Calculated properties

* SiO2(101) surface (α-cristobalite) bearing 4.9 OH/nm² as single silanols, reaction O-Si(nPr)(OMe)2* + H2O + H2O → O-Si(nPr)(OH)(OMe)* + MeOH + H2O (co-reactant's ligand exchange; following O-H* + Si(nPr)(OMe)3 → O-Si(nPr)(OMe)2* + MeOH; the grafted Si is bonded to one O of the surface), 1.63 nm² slab cell: rev-vdW-DF2//r2SCAN+rVV10 (remark: not checked against measurements) co-adsorption energy of both molecules before reaction, negative if bound -1.14 eV, reaction energy from separated reactants to separated products 0.06 eV, reaction energy at the most stable site found, from separated reactants to separated products -0.02 eV, energy change from separated reactants to products still adsorbed on the surface -0.90 eV, total desorption energy of the two gaseous products 0.96 eV